DFT results

ZnSc$_{12}$N$_{13}$ (I4/m), element: Sc by r2SCAN → mean Sc 2p3/2 core-level shift due to screening 1.50 eV
ZnSc$_{7}$N$_{8}$ (Fm$\bar{3}$m), element: Sc by r2SCAN → mean Sc 2p3/2 core-level shift due to screening 1.46 eV